First-principles data

C11b molybdenum digermanide, Au_Ge, on 1 of 18 sublattice sites | PBEsol | substitutional energy: 1.76 eV
Mg-Pt compound MgPt7 (Fm-3m, no. 225), Cu_Pt (next to 12 Pt), on 1 of 28 sublattice sites | r²SCAN | substitutional energy: -0.05 eV
ordered Cd0.125Hg0.25Zn0.625S (P3m1, no. 156), Sb_S (site 5 of 8), on 1 of 24 sublattice sites | MS-B86bl (remark: doubtful: it includes the strain energy of another functional's geometry) | substitutional energy: 2.66 eV
Y2Pd3RhGe4 (yttrium palladium rhodium germanide) (C222, no. 21), Ni_Pd (4-fold site), on 1 of 9 sublattice sites | r2SCAN+rVV10 (remark: doubtful: it includes the strain energy of another functional's geometry) | substitutional energy: 0.39 eV
TlSe-type In0.5Ga0.5Te, Sn_In, on 1 of 8 sublattice sites | WC (remark: doubtful: the cell's symmetry or starting geometry may have kept it from a lower structure) | substitutional energy: 0.41 eV
ScHfIrRh (F-43m), Ni substituting for Rh, 1 in 8 | PBEsol | substitutional energy: 0.83 eV
Sc4ZrZn (P4/mmm), Ag substituting for Zn, 1 in 4 | r²SCAN | substitutional energy: 0.47 eV
Zr2V3Cr (R-3m), Ta substituting for V, 1 in 12 | mBEEF (remark: doubtful: it includes the strain energy of another functional's geometry) | substitutional energy: 0.08 eV
HfPd3Ga2 (P-3m1), Cu substituting for Pd (next to 7 Ga, 1 Hf and 6 Pd), 1 in 18 | r2SCAN+SOC (remark: doubtful: it includes the strain energy of another functional's geometry) | substitutional energy: 1.19 eV
BaPo (Fm-3m), Rb substituting for Ba, 1 in 16 | PBEsol | substitutional energy: 2.49 eV
Zn2PN3 (Cmc2_1, no. 36), Ge_P, on 1 of 6 sublattice sites | PET-OMat-S (machine-learned potential) | substitutional energy: 2.15 eV
Nb4Ta2CN5 (P-6m2, no. 187), O_N (site 1 of 3), on 1 of 20 sublattice sites | MACE-MPA-0 (machine-learned potential) | substitutional energy: -0.61 eV
tantalum disilicide (P3_112, no. 151), Au_Ta, on 1 of 9 sublattice sites | PBEsol | substitutional energy: 3.63 eV
V12Al3Ge (vanadium aluminum germanide) (Pmmm, no. 47), Zn_Al (site 2 of 2), on 1 of 6 sublattice sites | MACE-MPA-0 (machine-learned potential) | substitutional energy: 0.61 eV
kawazulite (Bi2Te2Se), O_Se, on 1 of 7 sublattice sites | rev-vdW-DF2 | substitutional energy: -0.44 eV
stannite Cu2ZnSiTe4 (I-42m), Bi substituting for Te, 1 in 16 | r²SCAN (remark: doubtful) | substitutional energy: 1.28 eV
Ca2PdZn4Si3 (calcium palladium zinc silicide) (P-4m2, no. 115), Ag_Zn (site 1 of 3), on 1 of 12 sublattice sites | r²SCAN | substitutional energy: 0.29 eV
LaRhAgGa2 (Cmme), Au substituting for Ag, 1 in 6 | PBEsol | substitutional energy: -0.86 eV
LaScBi2O6 (lanthanum scandium bismuth oxide) (R3, no. 146), Cd_Bi (site 2 of 2), on 1 of 6 sublattice sites | SCAN+rVV10 (remark: doubtful: it includes the strain energy of another functional's geometry) | substitutional energy: 0.70 eV
ScHfIr2 (P4/mmm), Ag substituting for Ir, 1 in 16 | PET-OMat-S (machine-learned potential) | substitutional energy: 1.61 eV
PdAu (C2/m), Zn substituting for Au, 1 in 18 | LDA (remark: doubtful: it includes the strain energy of another functional's geometry) | substitutional energy: -1.08 eV
SrYCuSe3 (strontium yttrium copper selenide) (Cmcm, no. 63), Zn_Cu, on 1 of 6 sublattice sites | r²SCAN | substitutional energy: 0.73 eV
Ge5Si (P-1, no. 2), Al_Ge (site 5 of 5), on 1 of 20 sublattice sites | r²SCAN | substitutional energy: 0.40 eV
InAgSe2O8 (C2/m, no. 12), S_O (site 2 of 3), on 1 of 32 sublattice sites | PBEsol | substitutional energy: 1.54 eV
cassiterite (tin dioxide), Si_O, on 1 of 16 sublattice sites | PBEsol | substitutional energy: 5.88 eV
IrO2 (Pa-3), Zn substituting for Ir, 1 in 16 | r2SCAN+SOC | substitutional energy: -0.84 eV
LuRhSn (P31m), Pt substituting for Rh (next to 6 Lu and 3 Sn), 1 in 9 | PET-MAD-S 1.6 (machine-learned potential) | substitutional energy: -0.71 eV
Sc-Zr-Al compound Sc9ZrAl2 (P4/mmm, no. 123), Sn_Al, on 1 of 4 sublattice sites | HSE06 | substitutional energy: -0.82 eV
Ta-V-Sn compound Ta5VSn2 (P-4m2, no. 115), Mo_V, on 1 of 4 sublattice sites | PBEsol | substitutional energy: -0.26 eV
Si4CGe3 (Pmm2), Sn substituting for C, 1 in 4 | r²SCAN | substitutional energy: -0.48 eV
TiSi2-type Al2Ru, Ti_Ru, on 1 of 8 sublattice sites | r²SCAN | substitutional energy: 2.77 eV
CaZn2O3 (P3m1), Fe substituting for Zn (site 2 of 2), 1 in 8 | r2SCAN+rVV10 (remark: doubtful: it includes the strain energy of another functional's geometry) | substitutional energy: 1.03 eV